compound; space group; system; method; remark; bulk modulus K [GPa]; experiment
Nb2Zr2C3N; R-3m; -; PET-MAD-S 1.6 (machine-learned potential); -; 236; -
W3Re; Immm; -; EAM (force field); -; 366; -
intermetallic ScPd3; Pm-3m, no. 221; on the lattice of ScAl3; PET-OMat-S (machine-learned potential); -; 96; -
scandium aluminum indium nitride Sc3Al2InN6; C2/m, no. 12; -; GGA-PBEsol; -; 212; -
TiWCB; R3m, no. 160; -; PET-MAD-S 1.6 (machine-learned potential); -; 246; -
intermetallic Mg7Hf; Fm-3m, no. 225; -; MACE-MPA-0 (machine-learned potential); -; 43; -
antiperovskite Rb3AuO; Pm-3m; -; GGA-PBEsol; -; 18; -
Sn3Si2GeSe12; P1, no. 1; -; SevenNet-0 (machine-learned potential); -; 18; -
potassium silver niobium sulfide KAg2NbS4; I-42m, no. 121; -; PET-OMAD-S (machine-learned potential); doubtful: it relaxed to a cell whose proportions differ from the given one's by over 8%; 36; -
cadmium mercury sulfide CdHgS2; P-4m2, no. 115; on the lattice of CdHgSe2; GGA-PBEsol; -; 30; -
zinc-blende ZnTe; -; -; PET-OMAD-S (machine-learned potential); -; 49; bulk modulus = 51 GPa (cubic ZnS type, mean cation polyhedral modulus, equals crystal's by symmetry)
rock-salt titanium(III) nitride; -; -; GGA-PBEsol; -; 302; bulk modulus = 292 GPa
Cu2SeTe; P-6m2, no. 187; -; PET-OMat-S (machine-learned potential); -; 79; -
lanthanum scandium gallium oxide La2ScGaO6; Fm-3m, no. 225; -; MACE-MPA-0 (machine-learned potential); -; 175; -
calcium lead bromide Ca2PbBr6; P-3m1, no. 164; -; GGA-PBE; -; 31; -
Al5BP6; Cm, no. 8; -; GFN1-xTB (tight binding); -; 76; -
Ga2TeSe; P-6m2, no. 187; -; PBE+D3(BJ); -; 30; -
face-centered cubic iridium; -; -; AM05; -; 394; bulk modulus = 370.37 GPa (cubic, 298 K)
HfPbGeSiO8; P2, no. 3; -; MACE-MPA-0 (machine-learned potential); -; 186; -
SnSi7Ge8; P-4m2; -; GFN1-xTB (tight binding); -; 75; -
Al6N2As3Sb; P3m1, no. 156; -; PET-MAD-S 1.6 (machine-learned potential); -; 82; -
indium gallium aluminum oxide In2GaAlO6; R3, no. 146; -; SevenNet-l3i5 (machine-learned potential); -; 162; -
silver strontium arsenide AgSrAs; P4_2/mmc, no. 131; -; PET-OMAD-S (machine-learned potential); -; 38; -
intermetallic AuGa2; Fm-3m, no. 225; -; DFT-LDA; -; 100; -